zero-bias junction of FE Hf0.5Zr0.5O2(001) (Pca2_1) with Ti-terminated TiN(111) on both sides, 8 cation planes thick, ordered alloy, rock-salt TiN strained to fit the film, abrupt single-domain model, polarization counted from cubic fluorite, with Ta in place of all the outermost cations and 1/2 O added for each outermost cation at its top interface, at the bottom electrode; PBEsol on r2SCAN+rVV10 geometries (remark: the same calculation in r2SCAN+rVV10 missed its lab check; includes any change in the interface's bonding); change in the interfacial barrier E_C − E_F on ferroelectric switching (P away from minus toward the electrode) 0.47 eV
a shorted capacitor of polar (Pca21) Hf0.5Zr0.5O2 (001) between Mo(110) electrodes, 8 cation planes thick, ordered alloy, bcc Mo strained to fit the film, abrupt single-domain model, polarization counted from cubic fluorite, with 1/2 O removed for each outermost cation at its top interface, at the bottom electrode; LDA on r2SCAN+rVV10 geometries (remark: the same calculation in r2SCAN+rVV10 missed its lab check; includes any change in the interface's bonding); change in the interfacial barrier E_C − E_F on ferroelectric switching (P away from minus toward the electrode) 0.00 eV